crystalline YZrN2 on an a-ZrO2 substrate, with 7 O/nm² at the interface by r2SCAN with HSE06 band edges (remark: a learned potential made the glass; doubtful) => hole barrier 4.413 eV
KNbO3/Ca0.5Pb0.5Zr0.5Ti0.5O3 on a (001) Ba0.5Pb0.5Hf0.5Ti0.5O3 substrate by a dielectric-dependent hybrid+SOC => hole barrier from the first layer into the second -0.908 eV, calculated first layer's gap 2.784 eV, calculated second layer's gap 3.099 eV